formula & symmetry & system & method & remark & highest stable charge [e] & lowest stable charge [e] \\
\hline
α-Al2O3 & R-3c & Mg on Al's site next to Zr on Al's site & HSE06 & shallow levels aren't counted & 1 & -2 \\
GaN & - & (Li$_\text{i}$–Ca$_\text{Ga}$) defect complex & HSE06 & shallow levels aren't counted & 1 & 0 \\